Calculated properties

La2Cu2O2SeS (P4mm), holes by r²SCAN with spin–orbit coupling => maximum power factor divided by relaxation time at 300 K 11 ×10¹⁰ W/(m K² s), maximum power factor divided by relaxation time at 600 K 24 ×10¹⁰ W/(m K² s), maximum power factor divided by relaxation time at 900 K 34 ×10¹⁰ W/(m K² s)
LHO (Cmc2₁) by hybrid DFT (HSE06) => high-frequency relative permittivity 4.02, refractive index n 2.01, optical birefringence 0.045, sub-bandgap reflectance 0.112, electronic polarizability volume 19.2 Å³ per formula unit
ordered MgSe₀.₅S₀.₅ (I4̄2d) by DFT (r2SCAN) => static ε_r 6.5
CuMgRhO₄ (Imma) by DFT (r2SCAN) => mean on-site interatomic force constant (IFC) for Cu 253 N/m, mean on-site interatomic force constant (IFC) for Mg 173 N/m, mean on-site interatomic force constant (IFC) for Rh 537 N/m, mean on-site interatomic force constant (IFC) for O 207 N/m
ecandrewsite (zinc metatitanate), temperature: 600 K by DFT (r2SCAN) => lattice thermal conductivity κ_L 3.2 W/m·K, κ_L (isotopically pure) 3.2 W/m·K, lattice contribution to the thermal conductivity with 100 nm grains 2.7 W/m·K, lattice contribution to the thermal diffusivity 0.86 mm²/s, C_V 3.73 MJ/(m³ K), heat-capacity-weighted anharmonic linewidth (% of frequency) 7.3
tetragonal TmAgTe₂ by r²SCAN+rVV10 => gravimetric heat capacity at constant volume (298 K) 0.184 J g⁻¹ K⁻¹
La2TeS2 (Immm) by r²SCAN+rVV10 => gravimetric heat capacity at constant volume (298 K) 0.252 J g⁻¹ K⁻¹
CuGe₂P₃ (Cc), electron transport by HSE06 with spin–orbit coupling => Seebeck coefficient at 900 K and a carrier concentration of 1e+18 cm⁻³ -286 μV/K, Seebeck coefficient at 900 K and a carrier concentration of 1e+19 cm⁻³ -348 μV/K, Seebeck coefficient at 900 K and a carrier concentration of 1e+20 cm⁻³ -190 μV/K, Seebeck coefficient at 900 K and a carrier concentration of 1e+21 cm⁻³ -108 μV/K